Computed values

With DFT (PBEsol), we obtain for hexagonal GaAlSr [P-6m2, no. 187] an average volume per atom of 26.0 Å^3/atom. When MgO (Fm-3m) is measured, the Poisson's ratio is 0.183 (300 K, isotropic average from single-crystal constants). When MgO (periclase, Fm-3m) is measured, the Debye temperature is 936 K (298 K, from elastic constants, from room-temperature elastic moduli). When MgO (rock salt, Fm-3m) is measured, the longitudinal speed of sound is 9.696 km/s (293 K, Hill average of single-crystal constants, resonance) and the transverse speed of sound is 6.051 km/s (298 K, Hill average of single-crystal elastic constants, ultrasonic pulse). With revPBE, we obtain for wurtzite MgO [P63mc] an elastic tensor component C33 of 128.8 GPa, an elastic tensor component C44 of 56.55 GPa, a Poisson's ratio (Hill) of 0.309, a longitudinal sound velocity v_l (polycrystalline) of 7.989 km s⁻¹, a shear sound speed (polycrystalline) of 4.200 km s⁻¹ and a Debye temperature (elastic) of 602.7 K. Calculations on tetragonal NaSb2NbO6 [P4mm, no. 99] (P = 4 GPa) with MACE-MPA-0+D3(BJ) (machine-learned potential) yield an average volume per atom of 13.9 Å^3/atom. With DFT (PBE), we obtain for ilmenite zinc metastannate (biaxial ε_∥ = +1.5%, (0001) plane) an average volume per atom of 12.3 Å^3/atom.